Calculated properties

Compound	Case	Theory	Remark	Result
2H-WS₂ (P63/mmc) substitutionally doped with nitrogen to 3.7×10²⁰ cm⁻³ (1% of the sulfur sites)	neutral dopants periodically arranged in the layered bulk, cell fixed to the undoped r2SCAN+rVV10 one, spin-orbit interaction omitted	r2SCAN on r2SCAN+rVV10 geometries	the same calculation in HSE06 missed its lab check	m*_opt along c (rigid-band model of the undoped host at the same hole density) 0.788 mₑ; optical effective mass perpendicular to the c axis of the undoped host in the rigid-band approximation at the same hole concentration 0.679 mₑ
wurtzite-phase CdS (P6_3mc) with an Br concentration of 2.8×10²⁰ cm⁻³ (1.39% of the S sites)	regular array of uncharged dopant atoms, r2SCAN+rVV10-optimized cell of the undoped host, spin-orbit effects omitted	TASK on r2SCAN geometries	the same calculation in HSE06 missed its lab check	optical effective mass along the c axis (undoped host, rigid bands, same electron concentration) 0.306 mₑ; optical effective mass perpendicular to the c axis (undoped host, rigid bands, same electron concentration) 0.346 mₑ